Computed values

Q: What does Boltzmann equation in r2SCAN+U give for cubic magnesium nickel oxide Mg3NiO4 (#221) (temperature: 300, grain: 20)?
A: The mean width of the phonons, as a share of their frequency, at 300 K by the Boltzmann equation in r2SCAN+U is 0.87 % and the share of the lattice thermal conductivity that is tunnelling between modes at 300 K by the Boltzmann equation in r2SCAN+U is 1.62 %.

Task: estimate the Boltzmann equation in r2SCAN+U result for TlCuO (I-4m2) (temperature: 300).
Answer: mean width of the phonons, as a share of their frequency, at 300 K by the Boltzmann equation in r2SCAN+U 8.89 %

Q: What does Boltzmann equation in r2SCAN+U give for trigonal copper technetium oxide CuTcO4 (#152) (temperature: 300)?
A: The mean width of the phonons, as a share of their frequency, at 300 K by the Boltzmann equation in r2SCAN+U is 39.3 %.

Q: What does Boltzmann equation in r2SCAN+U give for CuCrO2 (P63/mmc) (temperature: 300, grain: 100)?
A: The mean width of the phonons, as a share of their frequency, at 300 K by the Boltzmann equation in r2SCAN+U is 0.80 % and the share of the lattice thermal conductivity that is tunnelling between modes at 300 K by the Boltzmann equation in r2SCAN+U is 0.31 %.